DFT results

ZnTa2O6 (P42/mnm), (001) surface, 4.6 Å film
functional: OFR2
remark: doubtful: it includes the strain energy of another functional's geometry
surface energy: 2.85 J/m2

(100) Na5H4F surface (C2/m, monoclinic), t_film = 9.7 Å
functional: DFT-PBEsol
surface energy: 0.73 J/m2

(001) calcium nitride fluoride surface (Fd-3m, cubic), t_film = 9.9 Å
functional: PBEsol+D3(BJ)
remark: doubtful: it includes the strain energy of another functional's geometry
surface energy: 1.11 J/m2

HfTiV2O8 (Cmmm), (010) surface, 9.9 Å film
functional: MACE-MPA-0 (machine-learned potential)
surface energy: 0.56 J/m2

(001) perovskite yttrium scandate surface, t_film = 5.4 Å
functional: r²SCAN+D3(BJ)
surface energy: 1.76 J/m2

Hf-Pd-In compound HfPd5In4 (P4/mmm, tetragonal), (110) facet, t_film = 9.4 Å
functional: DFT-r2SCAN
surface energy: 0.97 J/m2

Cu4Al (I4/m), (110) surface, 12.2 Å film
functional: DFT-HSE06
remark: doubtful: it includes the strain energy of another functional's geometry
surface energy: 1.65 J/m2

Sc2SbSe (R-3m), (11-20) surface, 9.9 Å film
functional: DFT-r2SCAN
remark: doubtful: it includes the strain energy of another functional's geometry
surface energy: 0.92 J/m2

YMn4Si2 (Cmmm), (100) surface, 9.6 Å film
functional: HISS
remark: doubtful: it includes the strain energy of another functional's geometry
surface energy: 2.48 J/m2

Ca-La-Ir-Cu compound CaLaIrCu (Amm2, orthorhombic), (010) facet, t_film = 10.1 Å
functional: r²SCAN+SOC
remark: doubtful: it includes the strain energy of another functional's geometry
surface energy: 1.19 J/m2

(010) ZrMo3C2N2 surface (C2/m, monoclinic), t_film = 5.9 Å
functional: DFT-PBEsol
surface energy: 2.59 J/m2

Rb2SiH5F (I4mm), (100) surface, 5.7 Å film
functional: DFT-HSE06
surface energy: 0.18 J/m2